Computed values

2×1-reconstructed Si(100) slab with both atoms of every dimer singly H-terminated, P atom (in Cl2P; bonded to 2 Cl, and to Si of the surface) of reacted PCl3 (split into Cl2P (on Si) and Cl (on Si)), adsorption density 0.85 nm⁻²; r2SCAN+rVV10 (remark: other products may be lower); P–Cl bond length: 2.08 Å; P–Si bond length to the surface: 2.31 Å; perpendicular height above the outermost heavy atom of the adsorbate-free substrate: 2.3 Å